Task: estimate the DD-PBE0 on HSE06 geometries result for a substitutional tin impurity at the silicon site complexed with a substitutional nitrogen impurity at the oxygen site (SnSi–NO) in alpha-quartz SiO2 (space group No. 154) (charge 0, spin 1/2, about C1 symmetry, nucleus: O with 2 Si at 1.61 to 1.62 Å, 2.65 Å from the atom with the most spin).
Answer: isotropic ¹⁷O hyperfine coupling a -5.64 MHz, axial ¹⁷O hyperfine coupling b (A∥ = a + 2b) -6.43 MHz, quadrupole coupling eQVzz/h of ¹⁷O -5.36 MHz and net spin on the atom (in its Voronoi cell) 0.033 electrons

Q: What does DD-PBE0 on HSE06 geometries give for an interstitial ruthenium atom (Ru(i)) in baddeleyite-type HfO2 (charge +3, spin 1/2, about Ci symmetry, nucleus: O with 4 Hf at 2.15 to 2.71 Å and 1 Ru at 2.18 Å, 2.18 Å from the atom with the most spin, mean of 2 alike)?
A: The isotropic ¹⁷O hyperfine coupling a is -0.01 MHz, the axial ¹⁷O hyperfine coupling b (A∥ = a + 2b) is -1.82 MHz, the quadrupole coupling eQVzz/h of ¹⁷O is -5.52 MHz and the net spin on the atom (in its Voronoi cell) is 0.001 electrons.

Q: What does DD-PBE0 on HSE06 geometries give for a missing germanium atom (VGe) in rutile GeO2 (charge -3, spin 1/2, about C1 symmetry, nucleus: O with 3 Ge at 1.87 to 1.91 Å, 2.67 Å from the atom with the most spin)?
A: The isotropic ¹⁷O hyperfine coupling a is -3.40 MHz, the axial ¹⁷O hyperfine coupling b (A∥ = a + 2b) is -3.36 MHz, the quadrupole coupling eQVzz/h of ¹⁷O is 7.64 MHz and the net spin on the atom (in its Voronoi cell) is 0.016 electrons.

Task: estimate the HSE06 result for a substitutional iron impurity at the hafnium site (FeHf) in HfZrO4 (space group No. 7) (polar orthorhombic phase, Hf and Zr in alternate (001) planes, charge 0, spin 3, about C1 symmetry, nucleus: O with 1 Fe at 2.08 Å, 2 Zr at 2.11 to 2.24 Å and 1 Hf at 2.23 Å, 2.08 Å from the atom with the most spin) (remark: a lower, rearranged state exists).
Answer: isotropic ¹⁷O hyperfine coupling a -8.25 MHz, axial ¹⁷O hyperfine coupling b (A∥ = a + 2b) -2.47 MHz, quadrupole coupling eQVzz/h of ¹⁷O -1.39 MHz, field-gradient asymmetry η 0.55, net spin on the atom (in its Voronoi cell) 0.101 electrons and net s spin on the atom (in its PAW sphere) 0.006 electrons

Task: estimate the PBEsol on HSE06 geometries result for Zn on Al's site in α-Al2O3 (space group R-3c) (charge 0, spin 1/2, about C1 symmetry, nucleus: O with 4 Al at 1.86 to 1.99 Å, 2.65 Å from the atom with the most spin) (remark: not a gapped ground state in this method).
Answer: isotropic ¹⁷O hyperfine coupling a -2.90 MHz, axial ¹⁷O hyperfine coupling b (A∥ = a + 2b) -6.72 MHz, quadrupole coupling eQVzz/h of ¹⁷O 1.67 MHz and net spin on the atom (in its Voronoi cell) 0.042 electrons

Q: What does DD-PBE0 on HSE06 geometries give for a substitutional selenium impurity at the oxygen site (SeO) in ZnO (charge +1, spin 1/2, about C1 symmetry, nucleus: O with 4 Zn at 1.92 to 2.00 Å, 3.28 Å from the atom with the most spin) (remark: rough, as it's sensitive to the k-mesh)?
A: The isotropic ¹⁷O hyperfine coupling a is -5.70 MHz and the axial ¹⁷O hyperfine coupling b (A∥ = a + 2b) is -6.78 MHz.

Task: estimate the PBEsol on HSE06 geometries result for a zirconium interstitial (Zr(i)) in monoclinic ZrO2 (charge -1, spin 1/2, about C1 symmetry, nucleus: O with 5 Zr at 2.12 to 2.34 Å, 4.71 Å from the atom with the most spin).
Answer: isotropic ¹⁷O hyperfine coupling a -14.4 MHz, axial ¹⁷O hyperfine coupling b (A∥ = a + 2b) -0.72 MHz, quadrupole coupling eQVzz/h of ¹⁷O 1.34 MHz and net spin on the atom (in its Voronoi cell) 0.007 electrons

Task: estimate the HSE06 result for a substitutional silver impurity at the gallium site (AgGa) in InGaZnO4 (space group No. 10) (Ga and Zn ordered in rows, charge +1, spin 1/2, about Cs symmetry, nucleus: O with 2 Ga at 1.89 to 1.91 Å and 1 Zn at 2.02 Å, 2.62 Å from the atom with the most spin, mean of 2 alike).
Answer: isotropic ¹⁷O hyperfine coupling a -3.35 MHz, axial ¹⁷O hyperfine coupling b (A∥ = a + 2b) -5.66 MHz, quadrupole coupling eQVzz/h of ¹⁷O 4.80 MHz, field-gradient asymmetry η 0.58, net spin on the atom (in its Voronoi cell) 0.029 electrons and net s spin on the atom (in its PAW sphere) 0.001 electrons

Q: What does PBEsol on HSE06 geometries give for a substitutional iron impurity at the titanium site (FeTi) in anatase TiO2 (space group No. 141) (charge 0, spin 2, about D2d symmetry, nucleus: O with 3 Ti at 1.93 to 1.98 Å, 3.85 Å from the atom with the most spin, mean of 8 alike)?
A: The isotropic ¹⁷O hyperfine coupling a is -0.18 MHz, the axial ¹⁷O hyperfine coupling b (A∥ = a + 2b) is -0.30 MHz, the quadrupole coupling eQVzz/h of ¹⁷O is -0.92 MHz and the net spin on the atom (in its Voronoi cell) is 0.005 electrons.

Task: estimate the DD-PBE0 on HSE06 geometries result for a substitutional nitrogen impurity at the oxygen site complexed with a substitutional fluorine impurity at the oxygen site (NO–FO) in monoclinic Ga2O3 (charge +1, spin 1/2, on the O site with 3 Ga at a mean 1.91 Å and the O site with 3 Ga at a mean 1.87 Å, about C1 symmetry, nucleus: O with 3 Ga at 1.80 to 1.97 Å, 2.88 Å from the atom with the most spin).
Answer: isotropic ¹⁷O hyperfine coupling a -7.53 MHz, axial ¹⁷O hyperfine coupling b (A∥ = a + 2b) -4.87 MHz, quadrupole coupling eQVzz/h of ¹⁷O 6.18 MHz and net spin on the atom (in its Voronoi cell) 0.027 electrons